Al substituting for Hf in a TiN(001)/monoclinic HfO2(010)/TiN(001) stack, site in the monoclinic-phase HfO2 film with 7 O bonds, 3.3 Å from the electrode's outermost plane at interface 1, 9.4×10¹³ cm⁻² by DFT-PBEsol (remark: one site in one model) → number of electrons transferred from the defect to the electrode (Bader) -0.46, Bader charge on Al 2.54 e
F substituting for O in a stack of amorphous SiO2 sandwiched between Mo(110) electrodes, with 1.8 nm⁻² of excess O, 3.2 Å from the electrode's outer plane at interface 1, in the amorphous SiO2, at a site bonded to 2 Mo + 1 Si, 8.9×10¹³ per cm² by DFT-HSE06 (remark: one site in one model; the defect moves or rebonds away from this site; includes another atom's leaving its site) → number of electrons transferred from the defect to the electrode (Bader) -0.16, Bader charge on F -0.90 e
platinum-electrode stack, Pt(111)/a-ZrO2/Pt(111), with one oxygen vacancy, interface #1, 3.9 Å from the electrode's outermost atomic layer, in amorphous ZrO2, CN = 3 (Zr), 9.9×10¹³/cm² by LAK (remark: one site in one model; includes another atom's leaving its site; run without spin) → number of electrons transferred from the defect to the electrode (Bader) 0.83
interstitial fluorine in a monoclinic HfO2(001) stack between Ti3AlC(001) electrodes, 2.0 angstrom from the electrode's outer atomic plane at interface no. 1, 7.5×10¹³ per square centimetre by DFT-PBEsol (remark: one site in one model) → number of electrons transferred from the defect to the electrode (Bader) -0.49, Bader charge on F -0.91 e
substitutional Cl at the O site in orthorhombic Hf0.5Zr0.5O2 between TiN(111) electrodes with an excess of 5.6 O per nm², d = 1.6 Å from the electrode's outermost plane, interface 2, 3 Ti + 1 Zr coordination, 6.3×10¹³ cm^-2 by DFT-HSE06 (remark: one site in one model; run without spin) → number of electrons transferred from the defect to the electrode (Bader) 0.52, Bader charge on Cl -0.82 e
interstitial C atom in a symmetric Mo(110)/amorphous Al2O3/Mo(110) structure, 1.3 angstrom from the electrode's outer atomic plane at interface no. 1, 8.9×10¹³ per square centimetre by LAK (remark: one site in one model; unstable Bader basins) → number of electrons transferred from the defect to the electrode (Bader) -1.04, Bader charge on C -2.14 e
interstitial H atom in a symmetric W(110)/amorphous Al2O3/W(110) structure, at interface 1, 8.7 Å from the electrode's outer plane, in amorphous Al2O3, 8.8×10¹³ per cm² by LAK (remark: one site in one model; another charge is nearly as low; unstable Bader basins) → number of electrons transferred from the defect to the electrode (Bader) -0.47, Bader charge on H -0.82 e
interstitial oxygen in a monoclinic HfO2(001) stack between TaC(001) electrodes, 2.1 angstrom from the electrode's outer atomic plane at interface no. 2, 7.5×10¹³ per square centimetre by DFT-HSE06 (remark: one site in one model) → number of electrons transferred from the defect to the electrode (Bader) -0.71, Bader charge on O -1.34 e
ruthenium-electrode stack, Ru(0001)/a-Al2O3/Ru(0001), with one oxygen vacancy, d = 2.1 Å from the electrode's outermost plane, interface 1, 2 Al + 1 Ru coordination, 10.5×10¹³ cm^-2 by LAK (remark: one site in one model) → number of electrons transferred from the defect to the electrode (Bader) 1.20
an O vacancy in a stack of amorphous ZrO2 between TiN(001) electrodes with 5.2 more O per nm², 1.9 Å from the electrode's outer plane at interface 1, at a site bonded to 1 Ti + 2 Zr, 8.6×10¹³ per cm² by DFT-HSE06 (remark: one site in one model; only metastable here) → number of electrons transferred from the defect to the electrode (Bader) 0.84
O vacancy in W(110)/m-HfO2(010)/W(110), site in the monoclinic-phase HfO2 film with 3 Hf bonds, 4.4 Å from the electrode's outermost plane at interface 2, 9.4×10¹³ cm⁻² by DFT-r2SCAN (remark: one site in one model; only metastable here) → number of electrons transferred from the defect to the electrode (Bader) 0.47, shortest cross-vacancy Hf-Hf distance 3.59 Å
N_O in a stack of (010)-oriented m-HfO2 between (110)-oriented Mo electrodes, d = 1.4 Å from the electrode's outermost plane, interface 1, 2 Hf + 2 Mo coordination, 9.4×10¹³ cm^-2 by DFT-HSE06 (remark: one site in one model) → number of electrons transferred from the defect to the electrode (Bader) -0.26, Bader charge on N -1.63 e
substitutional Y_Al in the a-Al2O3-based stack between TiN(001) electrodes, O excess 5.2 nm⁻², 3.6 Å from the electrode's outer plane at interface 1, in the amorphous Al2O3, at a site bonded to 1 N + 5 O, 8.6×10¹³ per cm² by DFT-PBEsol (remark: one site in one model; the defect moves or rebonds away from this site) → number of electrons transferred from the defect to the electrode (Bader) -0.15, Bader charge on Y 2.22 e
H_i in an amorphous-SiO2 stack bounded by Ru(0001) electrodes, with 1.1 more O atoms per nm², 1.1 angstrom from the electrode's outer atomic plane at interface no. 1, 10.5×10¹³ per square centimetre by LAK (remark: one site in one model) → number of electrons transferred from the defect to the electrode (Bader) -0.67, Bader charge on H -0.73 e
F on O's site in a stack of orthorhombic Hf0.5Zr0.5O2 between W(001) electrodes, 2.1 Å from the electrode's outer plane at interface 1, at a site bonded to 2 Hf + 1 W, 7.5×10¹³ per cm² by LAK (remark: one site in one model) → number of electrons transferred from the defect to the electrode (Bader) 0.31, Bader charge on F -0.84 e
O interstitial in an O-enriched TiN(001)/a-Ta2O5/TiN(001) stack (+5.2 O/nm²), 1.8 angstrom from the electrode's outer atomic plane at interface no. 2, 8.6×10¹³ per square centimetre by DFT-HSE06 (remark: one site in one model; includes another atom's leaving its site) → number of electrons transferred from the defect to the electrode (Bader) -1.41, Bader charge on O -1.07 e
ruthenium-electrode stack, Ru(0001)/a-HfO2/Ru(0001), with one oxygen vacancy, interface #1, 3.3 Å from the electrode's outermost atomic layer, in amorphous HfO2, CN = 3 (Hf), 10.5×10¹³/cm² by DFT-HSE06 (remark: one site in one model; run without spin) → number of electrons transferred from the defect to the electrode (Bader) 0.75